Calculated properties

Task: estimate the PET-OMat-S (machine-learned potential) result for SnTaGe2 (Pmc21, orthorhombic) (remark: doubtful: it relaxed to a cell whose proportions differ from the given one's by over 8%).
Answer: E_f 0.3 eV/atom

Q: What does r²SCAN give for FrAu2CuSe2 (C2/m, monoclinic) (in the FrAu2CuS2 lattice)?
A: The lowest zone-center optical phonon frequency (negative if imaginary) is 39.80 cm^-1, the average electronic part of the relative permittivity is 5.706 and the direction-averaged n(0) is 2.389.

Task: estimate the GGA-PBEsol result for CaRhCoP2 (I-4m2) (+4.5% shear strain between [110] and [001]).
Answer: N(E) within ~0.2 eV of EF 0.628 states/eV per atom, electron spin polarization in an energy window around EF 12.45 %, maximum local spin moment 0.445 Bohr magnetons, E_strained − E_unstrained 8.224 meV per atom and shear stress 4.047 GPa

Task: estimate the r²SCAN result for Ga2AlSb3 (I-4m2, tetragonal) (+1.2% axial strain in the [100] direction).
Answer: lowest zone-center optical phonon frequency (negative if imaginary) 54.31 cm^-1, average lattice thermal conductivity at 300 K 37.38 W/m·K, phonon thermal conductivity κph in the plane normal to c at 300 K 39.74 W/m·K and κl,avg (300 K, no isotope scattering) 38.15 W/m·K